Computed values

compound; symmetry; system; functional; result; experiment
Y5Mg3; P4/mmm; -; PBE; "crystal density 3.72 g/cm³; E_coh 3.25 eV/atom; electronic density of states at the Fermi level N(E_F) 1.44 per eV per atom"; -
monoclinic copper(II) bromide (CuBr₂); C2/m; -; r²SCAN+rVV10; "crystal density 4.93 g/cm³; E_coh 2.79 eV/atom"; density 4.77 g/cm³ (monoclinic, 298 K), cohesive energy 2.27 eV per atom (heats of formation)
rhombohedral manganese vanadium sulfide MnVS₂; R3m; -; r²SCAN+rVV10; "crystal density 3.94 g/cm³; decomposition energy (negative if stable) 103 meV atom⁻¹; E_coh 4.75 eV/atom"; -
trigonal ordered W₀.₅Mo₀.₅F₃; P31c; -; r2SCAN; "crystal density 5.84 g/cm³; decomposition energy (negative if stable) 213 meV atom⁻¹; E_coh 4.71 eV/atom"; -
orthorhombic tungsten manganese boride W₂Mn₃B₅; Amm2; -; r2SCAN; "crystal density 10.40 g/cm³; decomposition energy (negative if stable) 14 meV atom⁻¹; electronic density of states at the Fermi level N(E_F) 0.22 per eV per atom"; -
triclinic manganese oxide Mn₃O₅; P1̄; -; r²SCAN+U; "crystal density 4.75 g/cm³; decomposition energy (negative if stable) 16 meV atom⁻¹"; -
orthorhombic K₃Bi₂O₂F₅; Cmcm; without spin polarization; r2SCAN; "crystal density 5.41 g/cm³; E_coh 3.86 eV/atom"; -
YMgSi; Pnma; -; PBE; "crystal density 3.63 g/cm³; decomposition energy (negative if stable) 60 meV atom⁻¹; E_coh 3.97 eV/atom; electronic density of states at the Fermi level N(E_F) 0.68 per eV per atom"; -
tetragonal barium dimolybdate (BaMo₂O₇); I4/mmm; -; r²SCAN+rVV10; "crystal density 5.76 g/cm³; decomposition energy (negative if stable) 173 meV atom⁻¹; E_coh 5.76 eV/atom; electronic density of states at the Fermi level N(E_F) 0.17 per eV per atom"; -
rhombohedral lithium tin phosphide LiSn₂P₂; R3̄m; -; rev-vdW-DF2; "crystal density 4.49 g/cm³; decomposition energy (negative if stable) 61 meV atom⁻¹; electronic density of states at the Fermi level N(E_F) 0.39 per eV per atom"; -
hexagonal barium iron nitride Ba₃FeN₃; P6₃/m; -; r2SCAN; "crystal density 5.38 g/cm³; electronic density of states at the Fermi level N(E_F) 0.071 per eV per atom"; -
Rb2Ba(O2)2; Ibam; -; r2SCAN; "crystal density 4.44 g/cm³; decomposition energy (negative if stable) 18 meV atom⁻¹; E_coh 3.65 eV/atom"; -